Computed values

TaNbN (space group P31m, No. 157); PET-OMAD-S (machine-learned potential); formation energy per atom: -1.08 eV per atom
LaHfNO2 (space group I2_12_12_1, No. 24); r2SCAN; hole effective mass mh* harmonically averaged over directions: 1.190 m0
cubic potassium hexabromotellurate; r²SCAN+rVV10 (remark: doubtful: it includes the strain energy of another functional's geometry); formation energy per atom: -1.32 eV per atom
selenium tetrafluoride (space group P2_12_12_1, No. 19); PBE+D3(BJ); volume per atom: 16.0 A^3/atom